(001)-oriented scheelite-type lead molybdenum oxide surface, 9.0 Å slab / DFT (PBEsol) / ionization energy 6.90 eV
MgZn3O4 (P-4m2), Ni substituting for Zn (site 2 of 2), 1 in 12 / DFT (PBE) / net spin moment of the cell 2.032 μB / largest spin moment on one atom 1.544 μB